{"formula": "InNiO₃", "sg": "Pnma, no. 62", "xc": "r²SCAN+U", "partial DOS of Ni 3d states at E_F per eV and Ni atom": 0.19, "partial DOS of In 5s states at E_F per eV and In atom": 0.001, "partial DOS of In 5p states at E_F per eV and In atom": 0.006, "partial DOS of O 2p states at E_F per eV and O atom": 0.15}
{"formula": "Sc2Ni3Ga", "sg": "P63/mmc", "xc": "DFT (r2SCAN)", "partial DOS of Sc 3d states at E_F per eV and Sc atom": 0.62, "partial DOS of Ni 3d states at E_F per eV and Ni atom": 0.49, "partial DOS of Ga 4s states at E_F per eV and Ga atom": 0.023, "partial DOS of Ga 4p states at E_F per eV and Ga atom": 0.56}
{"formula": "Au₂IrRhLa₄", "sg": "P2/m, no. 10", "xc": "DFT (r2SCAN)", "partial DOS of La 5d states at E_F per eV and La atom": 0.52, "partial DOS of La 4f states at E_F per eV and La atom": 0.058, "partial DOS of Rh 4d states at E_F per eV and Rh atom": 0.079, "partial DOS of Ir 5d states at E_F per eV and Ir atom": 0.081, "partial DOS of Au 5d states at E_F per eV and Au atom": 0.028}
{"formula": "Ag₂PdY", "sg": "Cmcm, no. 63", "xc": "DFT (r2SCAN)", "partial DOS of Y 4d states at E_F per eV and Y atom": 0.67, "partial DOS of Pd 4d states at E_F per eV and Pd atom": 0.14, "partial DOS of Ag 4d states at E_F per eV and Ag atom": 0.038}
{"formula": "GaZnNb₄C₂", "sg": "P6̄m2, no. 187", "xc": "DFT (r2SCAN)", "partial DOS of Nb 4d states at E_F per eV and Nb atom": 0.62, "partial DOS of Zn 3d states at E_F per eV and Zn atom": 0.019, "partial DOS of Ga 4s states at E_F per eV and Ga atom": 0.009, "partial DOS of Ga 4p states at E_F per eV and Ga atom": 0.19, "partial DOS of C 2p states at E_F per eV and C atom": 0.055}
{"formula": "BiInAg", "sg": "Immm, no. 71", "xc": "r²SCAN+rVV10", "partial DOS of Ag 4d states at E_F per eV and Ag atom": 0.063, "partial DOS of In 5s states at E_F per eV and In atom": 0.18, "partial DOS of In 5p states at E_F per eV and In atom": 0.25, "partial DOS of Bi 6s states at E_F per eV and Bi atom": 0.028, "partial DOS of Bi 6p states at E_F per eV and Bi atom": 0.62}
{"formula": "Al₁₆Pt₃Sc₄", "sg": "P4/mmm, no. 123", "xc": "DFT (r2SCAN)", "partial DOS of Sc 3d states at E_F per eV and Sc atom": 0.40, "partial DOS of Pt 5d states at E_F per eV and Pt atom": 0.086, "partial DOS of Al 3p states at E_F per eV and Al atom": 0.12}
{"formula": "BiIn₂Ba", "sg": "Cmcm, no. 63", "xc": "r²SCAN+rVV10", "partial DOS of Ba 5d states at E_F per eV and Ba atom": 0.27, "partial DOS of In 5s states at E_F per eV and In atom": 0.087, "partial DOS of In 5p states at E_F per eV and In atom": 0.29, "partial DOS of Bi 6s states at E_F per eV and Bi atom": 0.057, "partial DOS of Bi 6p states at E_F per eV and Bi atom": 0.40}
{"formula": "RhFe₃O", "sg": "Pm3̄m, no. 221", "xc": "DFT (r2SCAN)", "partial DOS of Fe 3d states at E_F per eV and Fe atom": 1.08, "partial DOS of Rh 4d states at E_F per eV and Rh atom": 0.34, "partial DOS of O 2p states at E_F per eV and O atom": 0.14}
{"formula": "Be₁₇Ru₃", "sg": "Im3̄, no. 204", "xc": "DFT (r2SCAN)", "partial DOS of Ru 4d states at E_F per eV and Ru atom": 0.39}
{"formula": "Ba2NiRhGa6", "sg": "R-3m", "xc": "DFT (r2SCAN)", "partial DOS of Ba 5d states at E_F per eV and Ba atom": 0.25, "partial DOS of Ni 3d states at E_F per eV and Ni atom": 0.34, "partial DOS of Rh 4d states at E_F per eV and Rh atom": 0.54, "partial DOS of Ga 4s states at E_F per eV and Ga atom": 0.039, "partial DOS of Ga 4p states at E_F per eV and Ga atom": 0.31}
{"formula": "Pd2RhSn", "sg": "I-4m2", "xc": "DFT (r2SCAN)", "partial DOS of Pd 4d states at E_F per eV and Pd atom": 0.27, "partial DOS of Rh 4d states at E_F per eV and Rh atom": 0.59, "partial DOS of Sn 5s states at E_F per eV and Sn atom": 0.023, "partial DOS of Sn 5p states at E_F per eV and Sn atom": 0.26}
{"formula": "In₃Ag₂Ba₃", "sg": "C2/m, no. 12", "xc": "DFT (r2SCAN)", "partial DOS of Ba 5d states at E_F per eV and Ba atom": 0.58, "partial DOS of Ag 4d states at E_F per eV and Ag atom": 0.062, "partial DOS of In 5s states at E_F per eV and In atom": 0.048, "partial DOS of In 5p states at E_F per eV and In atom": 0.88}
{"formula": "IrPt₅Se₁₂", "sg": "C2/m, no. 12", "xc": "r²SCAN+rVV10", "partial DOS of Pt 5d states at E_F per eV and Pt atom": 0.086, "partial DOS of Ir 5d states at E_F per eV and Ir atom": 0.40, "partial DOS of Se 4p states at E_F per eV and Se atom": 0.25}
{"formula": "TiGeSi", "sg": "C2/c, no. 15", "xc": "DFT (r2SCAN)", "partial DOS of Ti 3d states at E_F per eV and Ti atom": 0.76, "partial DOS of Ge 4s states at E_F per eV and Ge atom": 0.015, "partial DOS of Ge 4p states at E_F per eV and Ge atom": 0.13, "partial DOS of Si 3p states at E_F per eV and Si atom": 0.13}
{"formula": "Cu₂Pd₂Zr₂HfAs₄", "sg": "Pm, no. 6", "xc": "DFT (r2SCAN)", "partial DOS of Hf 5d states at E_F per eV and Hf atom": 0.79, "partial DOS of Zr 4d states at E_F per eV and Zr atom": 0.85, "partial DOS of Pd 4d states at E_F per eV and Pd atom": 0.24, "partial DOS of Cu 3d states at E_F per eV and Cu atom": 0.097, "partial DOS of As 4s states at E_F per eV and As atom": 0.015, "partial DOS of As 4p states at E_F per eV and As atom": 0.16}